Calculated properties

According to r2SCAN+rVV10, the reaction O-H* + MoO2Cl2 → O-MoO2Cl* + HCl on w-CoO(0001) with a bridging OH density of 5.7 × 10¹⁴ cm⁻² (Co native oxide model) (simulation cell cross-section 1.40 nm²) (remark: a structure isn't fully relaxed; other bonds change too) has a Bader charge of the reacting O atom at the transition state of -1.26 e, a Bader charge of the reacting H atom at the transition state of 0.60 e, a Bader charge of the reacting Mo atom at the transition state of 2.59 e and a Bader charge of the reacting Cl atom at the transition state of -0.73 e.